Computed values

DFT (r2SCAN) gives D019 Ni3Sn(10-10) (no spin) a work function of 4.50 eV.
DFT (r2SCAN) predicts that Rh2AuSn4(20-1) (C2/m) has a work function of 4.31 eV.
DFT (r2SCAN) gives the (221) surface of Ni3In (Pm-3m) a work function of 4.39 eV.
DFT-PBEsol predicts that O'3-sodium nickel oxide(10-1) (C2/m) has a work function of 3.92 eV.
DFT (r2SCAN) predicts that Zr2W3Si4(111) (Pnma) has a work function of 4.25 eV.
r2SCAN+rVV10 gives A15 Mo3Pt(310) a work function of 4.54 eV.
r2SCAN+rVV10 predicts that the (21-31) surface of SrAl5 (P6/mmm) has a work function of 3.72 eV.
r2SCAN+rVV10 predicts that the (100) surface of gamma-TiAl (P4/mmm) has a work function of 4.44 eV.
DFT (r2SCAN) predicts that the (121) surface of NiInO3 (Pnma) has a work function of 6.18 eV.
DFT (r2SCAN) predicts that the (411) surface of UPt8 (I4/mmm) has a work function of 4.88 eV.
DFT (r2SCAN) gives Sc3GaN(210) (Pm-3m) a work function of 3.30 eV.
DFT (r2SCAN) predicts that Ni2ZnP(101) (Pnma) (no spin) has a work function of 4.75 eV.
r2SCAN+rVV10 gives the (311) surface of Mg2Ag5Zn5 (C2/m) a work function of 4.42 eV.
r2SCAN+rVV10 predicts that the (110) surface of MgIn3 (Pm-3m) has a work function of 3.95 eV.
DFT (r2SCAN) predicts that TaVW(121) (Imma) has a work function of 4.24 eV.
DFT (r2SCAN) predicts that NbFeP(210) (Pnma) (no spin) has a work function of 4.35 eV.
DFT (r2SCAN) predicts that Ni3InN(111) (Pm-3m) (no spin) has a work function of 4.85 eV.
DFT (LDA) gives Bi2Ga2Te5(0001) (P-3m1) a work function of 4.83 eV.
DFT (r2SCAN) gives CaPd4As2(201) (P42/mnm) a work function of 4.26 eV.
DFT (r2SCAN) gives La2Au3Ge(102) (Fmmm) a work function of 3.47 eV.
DFT (LDA) gives Sc3Ag4Al4(110) (Immm) a work function of 4.13 eV.
DFT (r2SCAN) gives TiNbOs(131) (Cmcm) a work function of 4.50 eV.
DFT (r2SCAN) gives Ti4Ga2AlGe5(116) (I-4m2) a work function of 4.32 eV.
DFT (r2SCAN) gives L21 Co2MnSb(110) a work function of 4.36 eV.
DFT (r2SCAN) gives the (041) surface of Ti2NbSi (Cmcm) a work function of 3.87 eV.
DFT (r2SCAN) predicts that HfTi2(20-21) (P6/mmm) has a work function of 3.30 eV.
DFT (r2SCAN) gives La3Au7Ge4(112) (C2/m) a work function of 3.86 eV.
DFT-PBEsol gives the (010) surface of Zr5RuSb2 (Pbcn) a work function of 3.89 eV.
r2SCAN+rVV10 predicts that Th4Os2I3(0001) (P-3m1) has a work function of 4.49 eV.
DFT (r2SCAN) predicts that HfZr4TiSi4(100) (P4/m) has a work function of 3.64 eV.
DFT (r2SCAN) gives a (100)-oriented surface of terbium phosphide (TbP) (Fm-3m) a work function of 4.04 eV.
DFT (r2SCAN) predicts that Mg2Ir5SiB2(110) (P4/mbm) has a work function of 4.58 eV.